compound & symmetry & system & method & result & experiment \\
\hline
Ti$_3$MoAl$_8$ & Imm2, orthorhombic & V$_{Al}$[0] defect (site 6 of 8), periodic cell with 24 atoms & PBEsol & density of states within about 0.4 eV of the Fermi level 0.588 states/eV per atom & - \\
rock-salt HfN & - & - & PBE & density of states within about 0.4 eV of the Fermi level 0.315 states/eV per atom & - \\
Rh & Fm$\bar{3}$m, cubic & - & r2SCAN & density of states within about 0.4 eV of the Fermi level 1.329 states/eV per atom; shear modulus (Hill average) 165.0 GPa; Young's modulus (Hill average) 414.5 GPa; elastic constant C11 450.2 GPa; elastic constant C12 199.7 GPa; elastic constant C44 198.4 GPa & shear modulus = 147 GPa (fcc), Young's modulus = 373 GPa (fcc), C11 = 413 GPa (fcc, 300 K), C12 = 194 GPa (fcc, 300 K), C44 = 184 GPa (fcc, 300 K) \\
ordered W$_{0.5}$Mo$_{0.5}$N & P3m1, trigonal & S$_{N}$ defect (site 3 of 4), 25% S doping, -1.6% biaxial strain in the (0001) plane & r2SCAN+rVV10 & density of states within about 0.4 eV of the Fermi level 0.497 states/eV per atom & - \\
SnCSi$_6$ & R3m, rhombohedral & - & PBEsol & density of states within about 0.4 eV of the Fermi level 0.155 states/eV per atom & - \\
C15 YIr2 & Fd-3m & neutral Y vacancy, 24-atom cell & LDA & density of states within about 0.4 eV of the Fermi level 0.795 states/eV per atom & - \\
Nb$_4$C$_3$ & R$\bar{3}$m, rhombohedral & V$_{C}$[0] defect (site 2 of 2), periodic cell with 28 atoms & PBE & density of states within about 0.4 eV of the Fermi level 0.451 states/eV per atom & - \\
ordered Ge$_{0.5}$SiSn$_{0.5}$C & P3m1, trigonal & - & vdW-DF-cx & density of states within about 0.4 eV of the Fermi level 0.112 states/eV per atom & - \\
MoSiC$_2$ & P6$_3$mc, hexagonal & Cu$_{i}$[0] defect, periodic cell with 32 atoms & LDA & density of states within about 0.4 eV of the Fermi level 0.425 states/eV per atom & - \\
Mn2P & P-62m & Se substituting for P (site 1 of 2), 16.7% Se & PBE & density of states within about 0.4 eV of the Fermi level 0.836 states/eV per atom; spin polarisation near the Fermi level 18.78 %; net spin moment of the cell 21.64 μB; largest spin moment on one atom 2.708 μB & - \\
ZrSeTe & P-6m2 & Sb substituting for Se, 1 in 8 & PBE+D3(BJ) & density of states within about 0.4 eV of the Fermi level 0.481 states/eV per atom & - \\
TiTaO4 & Pmn21 & - & PBE & density of states within about 0.4 eV of the Fermi level 0.434 states/eV per atom; spin polarisation near the Fermi level 34.99 %; largest spin moment on one atom 0.434 μB & - \\